DFT results

a bilayer of GaSe-type GaInTe2 (Te-Ga-In-Te from the bottom) on GaSe-type GaInTe2 (Te-In-Ga-Te from the bottom) sliding from AbbA BccB to AbbA CaaC stacking, sites lettered from the bottom, anions in capitals
functional: optB86b-vdW
remark: not checked against measurements
unit-cell parameter frozen at the single-layer value: 4.192 Å
change in the electrostatic potential offset (upper vacuum plateau minus lower): 115.7 mV
switchable P_2D (half the absolute change in vertical dipole per area): 0.512 pC/m
monolayer (1L) 2D stiffness C11: 50.5 N/m
monolayer (1L) 2D stiffness C12: 12.1 N/m

mixed OH/H2O-terminated GaN(0001), 3:1 OH:H2O over the top Ga atoms, recoil ejection of Ga(OH) from the surface, kick along the outward normal to the group Ga(OH) as a whole, which has 3 Ga-N bonds to the surface and whose Ga lies 2.34 Å below the highest atom, 1.05 nm² cell at 0 K, one trajectory after a recoil of 11.01 eV
functional: r²SCAN molecular dynamics
force pulling the Ga(OH) fragment back toward the surface at 11.8 fs: 4.78 eV/Å
force pulling the Ga(OH) fragment back toward the surface at 22.3 fs: 5.90 eV/Å
force pulling the Ga(OH) fragment back toward the surface at 37.3 fs: 5.45 eV/Å
force pulling the Ga(OH) fragment back toward the surface at 56.8 fs: 1.99 eV/Å
force pulling the Ga(OH) fragment back toward the surface at 82.3 fs: 0.93 eV/Å
force pulling the Ga(OH) fragment back toward the surface at 112.3 fs: 1.09 eV/Å

the aqueous cleavage of the Si-Ge bond of SiH3-GeH3 (a cluster model of SiGe) by acid hydrolysis with H3O⁺, 3 further explicit waters, etchant at 1 mol/L, direct path with no adduct
functional: ωB97M-V/SMD//B3LYP-D4
remark: this method missed its lab check; the change with temperature is unreliable; probably too high, as the hydronium must stay beside the bond; ωB97M-V's barriers for Ge and SiGe are far above those from measured etch rates
overall free-energy barrier ΔG‡ (80 °C, largest climb from the reactants or any earlier minimum): 168.8 kJ/mol
per-bond log10 TST rate (rate in s⁻¹) for 1 M etchant at T = 80 °C: -12.1
overall free-energy barrier ΔG‡ (160 °C, largest climb from the reactants or any earlier minimum): 183.3 kJ/mol
per-bond log10 TST rate (rate in s⁻¹) for 1 M etchant at T = 160 °C: -9.2

bare monoclinic HfO2(001), etch step *HfBr + HBr(g) → *HfBr-Br + H (on 1 O), where Br is shared with Hf (HBr splitting its H-Br bond; once the site has reacted with 1 HBr), 1.06 nm² cell
functional: r²SCAN+rVV10
remark: the surface is metastable, as it has a lower form
bond length of the newly formed Hf–Br bond in the product state: 2.93 Å

interstitial carbon near the 4H-SiC(0001)/Al2O3 interface, 3.6 Å into the 4H-SiC from interface 2, the C face, (000-1), of 4H-SiC against Al2O3, bonded to 1 C + 3 Si at charge +2, bonded to 1 C + 3 Si at charge -2
functional: HSE06
remark: one site in one model
net spin magnetic moment in charge state -1: 1 μB
length of the shortest bond formed by the C atom, with C, in the -1 charge state: 1.431 Å
IAO partial charge on C (charge state -1): -0.80 e
largest Hirshfeld atomic magnetic moment, on C, in charge state -1: 0.39 μB

dried non-crystalline SiO2 with strained, surface-exposed Si and free OH at an areal density of 1.4 nm⁻², C atom (bonded to 3 H and C; one of 4 alike) of intact adsorbed Hf(NEtMe)4, coverage 0.69 per nm²
functional: r²SCAN ΔSCF on r²SCAN+rVV10 geometries
remark: not checked against measurements; one small patch, and a learned potential made the glass; the surface is metastable, as it has a lower form; at best metastable, as a reacted form is lower
C 1s BE shift referenced to C attached to 3 H and one C in TEMAHf vapor: 0.08 eV

rutile O2Sn, vacancy–zinc defect pair (V_{O}–Zn_{Sn}), charge +1, spin 1/2, about Cs symmetry, nucleus: Zn with 4 O at 1.93 to 2.07 Å, part of the defect, 2.3 Å from the atom with the most spin
functional: DD-PBE0 on HSE06 geometries
⁶⁷Zn quadrupolar coupling constant C_Q: 26.7 MHz
Voronoi spin population of the atom: -0.004 electrons

a-In–Ga–Zn–O with cation ratio In:Ga:Zn = 3:2:1, O atom (bonded to 2 In and 2 Zn at 1.98 to 2.15 Å), defect-free, quenched sample 5
functional: r²SCAN with semicore states
remark: such values missed their lab check; a learned potential made the glass
C_Q(¹⁷O): -1.81 MHz

wet-chemical oxidation of the Si-Ge bond in SiGe (Si(GeH3)3-GeH3 cluster) by F⁻-containing aqueous H2O2, 3 further explicit waters, etchant at 1 mol/L, its parts already together, multistep oxidation
functional: ωB97M-V/SMD//B3LYP-D4
remark: this method missed its lab check
ΔE_elec of the reactant complex vs. separated reactants: -26.0 kJ/mol
electronic energy of TS1 (Si–O bond formation and 2 H transfers) relative to the separated reactants: 37.8 kJ/mol
electronic energy of the adduct intermediate relative to the separated reactants: 29.8 kJ/mol
E_el(TS2) − E_el(separated reactants) for Ge-O bond formation, Si-Ge and O-O bond cleavage and H transfer: 76.3 kJ/mol
electronic energy of the product complex relative to the isolated reactants: -426.7 kJ/mol

O vacancy near the interface in HfO2/SiO2/Si(110), 0.5 Å into the amorphous SiO2 from interface 1, the upper (110) face of Si against SiO2, total charge 0, reaction: Si-Si + H2O → Si-OH + H-Si
functional: HSE06 + transition-state theory with a kT/h prefactor
remark: one path at one site in one model; more than one step, with one saddle converged; not checked against measurements
common logarithm of the forward rate coefficient in s⁻¹, with zero-point correction, at 125 °C: -24.5
common logarithm of the forward rate coefficient in s⁻¹, with zero-point correction, at 400 °C: -9.0
log10 of the ZPE-corrected reverse rate constant in s⁻¹ at 125 °C: -33.7
log10 of the ZPE-corrected reverse rate constant in s⁻¹ at 400 °C: -14.4

planar-constrained hexagonal h-Al0.67Sc0.33N with 16.7% of the cations replaced by Y, clamped to the wurtzite phase's (0001) plane at -2% biaxial strain, one quasi-random Al24Sc16Y8N48 cell
functional: r²SCAN+rVV10
effective coordination number of nitrogen: 3.5
mean bond length around N: 1.960 Å

a-Al2O3 on a-SiO2, Si atom (bonded to 1 H at 1.47 Å and 3 O at 1.62 to 1.63 Å; bonded to the added H; 2.6 Å into the amorphous SiO2 from the interface) at interstitial H (charge -1; 3.8 Å into the amorphous SiO2 from the interface) in a stack
functional: HSE06
remark: one small model of the interface; atoms move off their sites
IAO partial charge on Si in the ground state: 1.58 e